Simulation summary

## La2O2(SeO3) [Pc, #7]
r²SCAN results
conduction-band effective mass: 3.90 mₑ

## InPuSn2Br8 [P2/m, #10]
HSE results
calculated minimum vertical gap between the valence and conduction bands: 2.07 eV

## CaY3Ag2 [Pmc21]
r²SCAN results
cell volume per atom: 28 Å³/atom

## SrPd3P [P4/nmm, #129]
r²SCAN results
Im ε_inter at ħω = 3 eV: 10
Im ε_inter at ħω = 5 eV: 4.5

## Ag7Ga5 [C2/m]
r²SCAN results
Drude plasma frequency: 6.06 eV
root-mean-square Fermi velocity: 9.16 ×10⁵ m/s
interconnect figure of merit ρλ: 13.0 ×10⁻¹⁶ Ω m²
lowest free-carrier plasma energy: 5.78 eV
Drude plasma energy (maximum over directions): 6.26 eV
ρλ product along the best axis: 12.0 ×10⁻¹⁶ Ω m²

## Pd14SnSb [P4/mmm, #123], 119Sn Mössbauer resonance
r²SCAN results
isomer shift (IS) at the Sn site relative to CaSnO3 or SnO2: 1.46 mm/s
Sn quadrupole splitting: 0.30 mm/s
V_zz at the Sn nucleus: -3.63 ×10²¹ V/m²
Sn-site field-gradient asymmetry parameter: 0.00

## Ti2FeNiIr2Al2 [P-4m2, #115]
r²SCAN results
cell volume per atom: 13 Å³/atom

## K2NaUSe4 [P2/m, #10]
r2SCAN+rVV10 shifted to the HSE06 gap results
calculated E_onset − E_g: 0.19 eV
direct absorption onset at α = 10 μm⁻¹: 2.59 eV
589 nm absorption coefficient due to k-conserving transitions: 3.3 per μm
η_max of an ideal 0.5 μm thick solar cell (direct transitions only): 20.1 %